Calculated properties

With HSE06 on r²SCAN geometries, we obtain for a Zn atom (bonded to 4 O; 3.96 Å from the defect) at an O vacancy holding two H (charge +2; as one H on metal and a hydroxyl; the missing O was bonded to 3 In and 1 Zn; nearest metals Zn at 1.9 Å, In at 2.0 Å, In at 2.3 Å, In at 2.9 Å and Zn at 3.7 Å) in amorphous In-Ga-Zn oxide (In:Ga:Zn = 1:1:2) (remark: such values missed their lab check; a learned potential made the glass) a quadrupole coupling C_Q of ⁶⁷Zn of 26.1 MHz. With PBEsol, we obtain for interstitial hydrogen in an amorphous ZrO₂ stack between TiN(001) electrodes, enriched by 5.2 O per nm² (at interface 1, 2.0 Å away from the last atomic plane of the electrode, 8.6×10¹³ cm⁻²) (remark: one site in one model; only its sign was checked against measurements) a shift of the electron barrier (positive if the effective work function rises) of -0.09 eV. With r²SCAN+rVV10, we obtain for the reaction Ru(tmm)(CO)3 → Ru(tmm)(CO)2* + CO (Ru(tmm)(CO)3 = tricarbonyl(trimethylenemethane)ruthenium) at a full inhibitor layer of butyl(dimethylamino)dimethylsilane (bound by SiMe2(nBu)(NMe2) + H* → SiC6H15* + C2H7N; 0.7 per nm²) on methyl-functionalized amorphous SiO₂ (model of SiOCH) with 2.8 Si-CH₃/nm² and 1.4 OH/nm² (1.45 nm² periodic slab model) (remark: not checked against measurements; from a constrained structure, not a true saddle; one patch of a glass that a learned potential made; the slab may have a lower form) a transition-state energy (relative to the separated reactants) of 1.39 eV, an activation barrier (from the adsorbed state) of 2.03 eV and a shift of the transition-state energy by the inhibitor (inhibited less uninhibited surface, each at its best site) of 0.19 eV. Calculations on gaseous HfFCl3⁺ (doublet, cation of: trichlorofluorohafnium) with ωB97X-D3(BJ) yield a lowest Hirshfeld spin population on one Cl atom of 0.00 and a highest Hirshfeld spin population on one Cl atom of 0.50. With vdW-DF2, we obtain for SF₄ on a (2×2)-O overlayer at hcp hollows on Ru(0001), θ_O = 1/4 ML (coverage 0.99 per nm², reacted: split into SF3 (on Ru) and F (on Ru), 1 S-F bond opened) (remark: not checked against measurements; other products may be lower) a reactive adsorption energy from the gas (negative if exothermic) of -1.05 eV. Calculations on the reaction Si-H + CH3OH → Si-OCH3 + H2 of one molecule with one Si-H bond in hydrogenated amorphous silicon carbonitride (SiCN:H) with 39% H (modelled as Si36N22C28H54) (at one 1.49 Å bond picked for a low product, with the attacked Si bonded to 1 H, 1 N and 2 C, and the leaving H to 1 Si) with r²SCAN+rVV10 (remark: this method missed its lab check on reaction energies; the glass is a bond-switching model) yield a reaction energy (from the free gas and the empty glass, with the by-product removed to the gas, negative if favourable) of -1.27 eV. Calculations on an isolated pair of neutral K and Ir atoms (lowest electronic state found, head-on collision, by centre-of-mass energy) with scalar-relativistic Hartree-Fock (remark: not checked against measurements) yield a distance of closest approach (at 300 eV) of 0.850 Å, a distance of closest approach (at 1000 eV) of 0.618 Å and a distance of closest approach (at 3000 eV) of 0.4366 Å. Calculations on solid Y(diglyme)(hfac)3 (molecular crystal, space group Pna21, 4 formula units per primitive cell, hypothetical packing copied from the Tb analogue) with r²SCAN+rVV10//rev-vdW-DF2 (remark: the same calculation in rev-vdW-DF2 missed its lab check on differences between like compounds) yield a static sublimation energy (no vibrations) of 173.9 kJ/mol and a sublimation enthalpy at 298 K (estimated as the static energy minus 2RT) of 168.9 kJ/mol. With binary-encounter-Bethe (BEB) theory on Hartree-Fock orbitals with an ωB97M-V threshold, we obtain for gaseous SiMeF3 (name: trifluoro(methyl)silane) (remark: not checked against measurements) a peak total electron-impact ionization cross section of 7.43 Å² and an electron energy at the peak of the ionization cross section of 103 eV. Calculations on interstitial Cl in a non-crystalline In-Ga-Zn mixed oxide (In:Ga:Zn = 2:3:1 by moles of metal) (at a site where it rests at charge -1 as a chloride ion, with Cl bonded to Zn at 2.30 Å, Zn at 2.41 Å, Ga at 2.58 Å, Fermi level at the conduction band minimum, against ½Cl2) with r2SCAN (remark: a learned potential made the glass; not checked against measurements; one site in one model) yield a formation energy (charge -1) of 0.10 eV. Calculations on bond scission in a free GeCl(NH₂)₃ molecule to form GeCl(NH₂)₂ and NH₂ with B2GP-PLYP-D3(BJ)//ωB97X-D3(BJ) (remark: not checked against measurements) yield a bond dissociation energy at 0 K of 3.69 eV. Calculations on H_Sb in cubic aluminum antimonide (1E20 defects/cm3 of charge -2, H shifted off its lattice site (interstitial-like, adjacent vacancy), phonon scattering by carriers not included) with HSE06 (partly with r²SCAN force constants) + T-matrix and Boltzmann transport (remark: the same calculation in r2SCAN missed its lab check on dopants that give free carriers; the defect's scattering is probably a little low; from a small supercell, whose images affect the defect strongly; rough, as an atom is too loosely held to be harmonic) yield a reduction of the lattice thermal conductivity at 300 K of 89 % and an added thermal resistivity at 300 K of 120 m K/kW. Calculations on Mo_Sr in cubic strontium titanate with DD-RSH-CAM (remark: less sure for a partly filled d or f shell) yield a transition level above valence band (+4/+2) of 2.41 eV and a transition level below conduction band (+4/+2) of 1.86 eV. With RPBE//rev-vdW-DF2, we obtain for RuF₃ adsorbed on I-precovered (4.7 nm⁻²) Al-terminated RuAl(100) (periodic surface cell of 1.07 square nanometres) (remark: the same calculation in rev-vdW-DF2 missed its lab check on clean surfaces; an adsorbed state may be short-lived) a change in adsorption energy from the clean surface (positive if weaker) of 0.65 eV. With r2SCAN, we obtain for a Ga atom (bonded to 4 O; 3.51 Å from the defect) at an O vacancy holding two H (charge +2; as one H on metal and a hydroxyl; the missing O was bonded to 1 In, 1 Ga and 1 Zn; nearest metals Zn at 1.9 Å, In at 2.1 Å, Ga at 2.7 Å, Zn at 3.4 Å and Zn at 3.4 Å) in reduced-density amorphous InGaZnO₄ (ρ = 5.53 g cm⁻³) (remark: not checked against measurements; a learned potential made the glass; without the cell's charged background, about 0.2 eV higher per unit of positive charge; with the core hole its sign may differ) an initial-state Ga 1s binding-energy shift (relative to its element's mean in the defect-free film) of 0.34 eV and an initial-state Ga 1s binding-energy shift (relative to the same atom without the defect) of 0.12 eV. Calculations on a Zn atom (bonded to 4 O; 3.73 Å from the defect) at interstitial H (charge -1; as a hydroxyl; nearest metals Zn at 2.2 Å, Zn at 2.3 Å, In at 2.5 Å, In at 2.6 Å and In at 2.6 Å) in amorphous In-Zn oxide (In:Zn = 1:3) with LAK on r²SCAN geometries (remark: such values missed their lab check; a learned potential made the glass; it may ionize in a larger cell; metals trap two of the electrons, and in HSE06 such forms are almost never as stable as charge +1; includes a lasting rearrangement of the glass) yield a quadrupole coupling C_Q of ⁶⁷Zn of 20.8 MHz. With rev-vdW-DF2//r²SCAN+rVV10, we obtain for the reaction O-H* + MoO2Cl2 → O-MoO2Cl* + HCl at a full inhibitor layer of aniline (bound by aniline + OH* → C6H6N* + H2O; 2.7 per nm²) on amorphous MoO3 with 4.1 OH per nm² (a model of molybdenum's native oxide) (1.46 nm² cell) (remark: not checked against measurements; one patch of a glass that a learned potential made) a reaction energy (from the separated reactants to the adsorbed products) of -0.46 eV and a reaction energy (from the separated reactants to the separated products) of -0.03 eV. Calculations on S on C's site in C in Fd-3m (charge +1, 1 unpaired electron) with PBEsol (remark: from a small supercell, whose images affect the defect strongly; the force constants are rough) yield an on-site force constant of S (softest direction) of 33.6 eV/Å², an on-site force constant of S (intermediate direction) of 46.9 eV/Å² and an on-site force constant of S (stiffest direction) of 46.9 eV/Å². With RPBE//rev-vdW-DF2, we obtain for SiClF_ads → SiCl_ads + F_ads on silicon-terminated Mo₃Si(110) an activation barrier from the adsorbed reactant of 0.56 eV. Calculations on the etch step ClF3(g) → Cl (on 1 Si) + 2 F (each on 1 Si) + F (on 2 Ni) (ClF3 breaking its Cl-F bond) on clean NiSi(010) (Pnma setting, b the shortest axis) (in-plane supercell area: 1.13 nm2) with rev-vdW-DF2//r²SCAN+rVV10 (remark: not checked against measurements; the surface is metastable, as it has a lower form) yield a reaction energy (from the separated reactants to the product) of -11.04 eV. With RPBE, we obtain for MgCu2 in Fd-3m a lattice constant a of 7.1284 Å. In the lab, it shows a = 7.04 Å (Cu2Mg type (C15)). Calculations on La₂H₅ in I4₁/amd (r2SCAN lattice parameters and atomic positions) with r²SCAN + Boltzmann transport with a constant relaxation time (remark: this method missed its lab check on Hall coefficients for a constant mean free path; the mean Hall coefficient's sign depends on the scattering that is assumed) yield an ordinary weak-field Hall coefficient at 295 K (negative if electron-like) (field along a) of -0.696 ×10⁻¹⁰ m³/C, an ordinary weak-field Hall coefficient at 295 K (negative if electron-like) (field along c) of 17.2 ×10⁻¹⁰ m³/C and an ordinary weak-field Hall coefficient at 295 K (negative if electron-like) (averaged over directions) of 5.28 ×10⁻¹⁰ m³/C. Calculations on Ti-doped Rh Σ5 (310)[001] symmetric tilt grain boundary (fcc) (most open Rh substitutional site, solute coverage 1/0.91 nm⁻²) with r2SCAN (remark: this method missed its lab check) yield a segregation energy from a substitutional site in bulk Rh (negative if bound) of 0.08 eV. Calculations on TiO₂ in the rutile structure with Ti partially replaced by Ca and Ta (1 and 2, respectively, in 16 formula units) (lowest-energy config. found, stress = 0, SG P1, ideal rutile axes, a ≤ b) with PBEsol on r²SCAN+rVV10 geometries (remark: this method missed its lab check; the rutile cell can't hold a distortion that may lower it) yield an optical permittivity along a of 6.77, an optical permittivity along b of 6.75 and an optical permittivity along c of 7.87.